Ta4IrC2 (space group Cmcm), neutral antisite tantalum on the iridium sublattice, supercell of 42 atoms by DFT (r2SCAN) -> density of states within about 0.4 eV of the Fermi level 0.434 states/eV per atom
ordered Cd0.6Zn0.4S (space group Imm2), (100) face, slab thickness = 4.0 Å by DFT (LDA) -> electron affinity 3.6 eV
Ti3IrO (space group I4/mcm), neutral oxygen vacancy defect, 30-atom cell, chemical potentials of the pure elements by DFT (r2SCAN) -> formation energy 6.0 eV
Rb2CdO2 (space group Pbcn), (001) face, slab thickness = 6.3 Å by DFT (r2SCAN) -> mean distance to the nearest neighbour 2.411 Å, distance between the film's outermost nuclei 5.220 Å, shortest distance between two atoms 2.155 Å
SrOsO3 (space group C2/m) by MACE-MPA-0 (machine-learned potential) -> bulk modulus 82 GPa
InGa3P3Sb (space group Pm), neutral antisite gallium on the indium sublattice, 32-atom cell, chemical potentials of the pure elements by hybrid DFT (HSE06) (remark: doubtful: it includes the strain energy of another functional's geometry) -> formation energy -0.5 eV
InGa3Al3As7 (space group R3m), neutral antisite aluminum on the arsenic sublattice (site 3 of 7), 42-atom cell, chemical potentials of the pure elements by PET-OMat-S+D3(BJ) (machine-learned potential) -> formation energy 2.6 eV
Zr6AlAs2 (space group P-62m), (10-10) face, slab thickness = 6.3 Å by DFT (PBEsol) -> work function 3.7 eV
Y3ScIr4 (space group P4/mmm), (110) face, slab thickness = 11.6 Å by DFT (PBEsol) -> surface energy 1.7 J/m²
La3Ir8In (space group R3m), tin replacing indium, substitution level 1/4 by vdW-DF (remark: doubtful: it includes the strain energy of another functional's geometry) -> substitution energy 0.3 eV
HfZrTi3N5 (space group R3m), carbon replacing nitrogen (site 3 of 5), 20% C-doped by MS-PBEl -> density of states within about 0.4 eV of the Fermi level 0.342 states/eV per atom
24R-silicon carbide (space group R3m), germanium replacing carbon (site 3 of 8), 12.5% Ge-doped by optB86b-vdW -> calculated gap between filled and empty levels 0.000 eV
SrAu2In (space group P6_3/mmc), (10-10) face, slab thickness = 8.3 Å by WC (remark: doubtful: it includes the strain energy of another functional's geometry) -> surface energy 1.1 J/m²
Cd7ZnSe8 (space group Cm) by DFT (PBEsol) -> calculated widest gap near the Fermi level 0.558 eV, calculated gap between filled and empty levels 0.558 eV
alumina (space group P2_1/c), (010) face, slab thickness = 18.0 Å by SevenNet-0 (machine-learned potential) -> surface energy 1.1 J/m²; vs measured: Al2O3 (phase not stated): mean surface energy = 0.905 J/m² (polycrystal)
In5Al2As7 (space group I-4m2), cadmium replacing indium (site 3 of 3), substitution level 1/10 by TASK (remark: doubtful: the moment doesn't fit the electron count, so bands are partly filled on this k-mesh) -> net spin moment of the cell 0.521 μB, largest spin moment on one atom 0.059 μB
NbSn2 (space group I4/mmm) by DFT (r2SCAN) -> formation energy -0.1 eV per atom
Ta3Mo4Cr (space group P4/mmm) by SevenNet-0 (machine-learned potential) -> shear modulus (Hill average) 39.59 GPa, Young's modulus (Hill average) 112.2 GPa, elastic constant C11 286.1 GPa, elastic constant C12 194.3 GPa, elastic constant C13 199.0 GPa, elastic constant C33 260.8 GPa
Co5Pd (space group P4/mmm) by DFT (r2SCAN) (remark: doubtful: it includes the strain energy of another functional's geometry) -> formation energy 0.0 eV per atom
HfAu2Al (space group Fm-3m), zinc replacing gold, substitution level 1/16 by hybrid DFT (HSE06) -> density of states within about 0.4 eV of the Fermi level 0.258 states/eV per atom
lead hexafluorozirconate (space group Cmme), (110) face, slab thickness = 6.2 Å by hybrid DFT (HSE06) -> surface energy 0.2 J/m²
Sc5RhPd4 (space group P4/mmm) by r2SCAN+SOC (remark: doubtful: it includes the strain energy of another functional's geometry) -> formation energy -1.0 eV per atom
Ba5Pd2Bi (space group Fmmm) by vdW-DF3-opt2 -> density of states within about 0.4 eV of the Fermi level 0.837 states/eV per atom
HfZrN (space group P3m1), oxygen replacing nitrogen, substitution level 1/9 by hybrid DFT (HSE06) -> density of states within about 0.4 eV of the Fermi level 0.515 states/eV per atom
BaGa4 (space group I4/mmm), (100) face, slab thickness = 9.1 Å by DFT (r2SCAN) -> surface energy 0.8 J/m²
Ru2CoAl3 (space group P-3m1) by DFT (r2SCAN) -> density of states within about 0.2 eV of the Fermi level 0.630 states/eV per atom
Sc6NiPt3Cu6 (space group P-6) by PET-OMat-S (machine-learned potential) -> transverse speed of sound in a polycrystal 2.092 km/s, elastic Debye temperature 272.3 K
La4SSe5 (space group Immm), (100) surface, 4.3 Å film by PET-OMat-S (machine-learned potential) -> surface energy 0.5 J/m²
ordered AlTe0.5Se0.5 (space group P3m1), germanium replacing aluminum (site 2 of 4), substitution level 1/16 by rev-vdW-DF2 (remark: doubtful: the moment doesn't fit the electron count, so bands are partly filled on this k-mesh) -> net spin moment of the cell 0.556 μB, largest spin moment on one atom 0.102 μB
TaRh (space group P2_1/m) by PBEsol+DMFT -> largest lasting moment of a d shell in the paramagnet 0.037 μB, largest instantaneous moment of a d shell 1.257 μB
Co4PtNi3 (space group R3m), (11-20) face, slab thickness = 3.8 Å by DFT (r2SCAN) -> surface energy 2.3 J/m²
V2ZnN (space group P6_3/mmc) by HISS -> density of states within about 0.2 eV of the Fermi level 0.470 states/eV per atom